Simulation summary

PET-OMat-S (machine-learned potential) predicts that a neutral Mo-on-Ta antisite in MoTaW (I4mm, #107) (supercell size: 27 atoms, reference: pure elements) has a formation energy of 0.3 eV.

MACE-MPA-0 (machine-learned potential) gives a neutral vacant N site in CN$_2$Ti$_3$ (P$\bar{3}$m1, #164) (supercell size: 24 atoms, reference: pure elements) a formation energy of 3.0 eV.

DFT (r2SCAN) predicts that a neutral vacant Ta site (3-fold site) in MoN$_2$Ta (P3, #143) (supercell size: 36 atoms, reference: pure elements) has a formation energy of 2.2 eV.

DFT (r2SCAN) predicts that a neutral vacant Na site in HNa$_2$ (P$\bar{3}$m1, #164) (H-rich limit, 27-atom supercell) has a formation energy of 0.1 eV.

PET-OMat-S (machine-learned potential) predicts that neutral tellurium on the sulfur site (Te_S) in orthorhombic Cd₃SSeTe (No. 44) (30-atom cell, chemical potentials of the pure elements) has a formation energy of 0.4 eV.

SevenNet-0+D3(BJ) (machine-learned potential) predicts that a neutral Cu-on-Rh antisite in delafossite CuO$_2$Rh (supercell size: 28 atoms, reference: pure elements) has a formation energy of 0.0 eV.

DFT-PBEsol gives a neutral vacant P site in ordered InAs$_{0.75}$P$_{0.25}$ (P$\bar{4}$3m, #215) (supercell size: 32 atoms, reference: pure elements) a formation energy of 2.6 eV.

SevenNet-0 (machine-learned potential) gives a neutral vacant As site in Al$_2$AsInSb$_2$ (I$\bar{4}$m2, #119) (supercell size: 30 atoms, reference: pure elements) a formation energy of 2.9 eV.

revTPSS predicts that a neutral native S interstitial in S$_3$TaTeW (P3m1, #156) (supercell size: 24 atoms, reference: pure elements) (remark: doubtful: it includes the strain energy of another functional's geometry) has a formation energy of 3.5 eV.

DFT-PBEsol predicts that a neutral Mg-on-Cd antisite (site 2 of 2) in Cd$_2$MgO$_4$Zn (R3m, #160) (supercell size: 32 atoms, reference: pure elements) has a formation energy of -3.4 eV.

MACE-MPA-0 (machine-learned potential) gives a neutral vacant Al site (site 2 of 4) in Al$_4$CdO$_8$Zn (Cm, #8) (supercell size: 28 atoms, reference: pure elements) a formation energy of 10.2 eV.

DFT-PBE predicts that a neutral vacant Zn site (site 1 of 2) in ordered Cd$_{0.5}$Zn$_{0.5}$Te (P1, #1) (supercell size: 32 atoms, reference: pure elements) (remark: doubtful: it includes the strain energy of another functional's geometry) has a formation energy of 2.0 eV.

MACE-MPA-0+D3(BJ) (machine-learned potential) gives a neutral vacant Se site (site 3 of 3) in Mo$_3$S$_3$Se$_3$Te$_2$W (Pm, #6) (supercell size: 24 atoms, reference: pure elements) a formation energy of 2.9 eV.

PW91 predicts that a neutral native Mg interstitial in magnesium chloride (P4$_2$/mnm, #136) (24-atom supercell at -1% equibiaxial strain parallel to (001), Mg-rich growth conditions) (remark: doubtful: it includes the strain energy of another functional's geometry) has a formation energy of 2.8 eV.

DFT-PBE predicts that the neutral H interstitial in GeO$_8$SiSn$_2$ (Cmmm, #65) (supercell size: 24 atoms, reference: pure elements) has a formation energy of 0.9 eV.

DFT (r2SCAN) gives a neutral vacant Ti site in Ga$_3$Ti (Pm$\bar{3}$m, #221) (Ga-rich limit, 32-atom supercell) (remark: doubtful) a formation energy of -0.7 eV.

r²SCAN+SOC gives a neutral vacant Ti site (site 2 of 4) in ordered Zr$_{0.25}$Ti$_{1.75}$N (Amm2, #38) (supercell size: 24 atoms, reference: pure elements) (remark: doubtful: it includes the strain energy of another functional's geometry) a formation energy of 3.7 eV.

SevenNet-0 (machine-learned potential) predicts that a neutral vacant O site (site 2 of 6) in NbO$_8$Zr$_3$ (Pmm2, #25) (supercell size: 24 atoms, reference: pure elements) has a formation energy of 5.6 eV.

MACE-MPA-0 (machine-learned potential) predicts that a neutral vacant Si site in P$_4$Si$_3$ (I$\bar{4}$3d, #220) (Si-rich limit, 28-atom supercell) has a formation energy of 0.2 eV.

DFT-PBE predicts that a neutral H interstitial in WIr3O8 (Cmmm) (24-atom cell, from the pure elements) has a formation energy of 0.2 eV.

SCAN predicts that a neutral S-on-Se antisite in MoS$_2$Se$_2$Ta (P$\bar{6}$m2, #187) (supercell size: 24 atoms, reference: pure elements) (remark: doubtful: it includes the strain energy of another functional's geometry) has a formation energy of -0.4 eV.

PW91 predicts that a neutral In-on-Ge antisite in ZnIn2GeO6 (R-3) (40-atom cell, from the pure elements) (remark: doubtful: it includes the strain energy of another functional's geometry) has a formation energy of 2.5 eV.

SevenNet-l3i5 (machine-learned potential) predicts that a neutral F-site vacancy (site 3 of 3) in orthorhombic RbKAl₂F₈ (rubidium potassium aluminum fluoride) (Cmmm, no. 65) (24-atom cell, chemical potentials of the pure elements) has a formation energy of 6.0 eV.

DFT-PBEsol predicts that a neutral Se-on-Sb antisite in SnBiSbSe4 (R3m) (28-atom cell, from the pure elements) (remark: doubtful: it includes the strain energy of another functional's geometry) has a formation energy of 1.3 eV.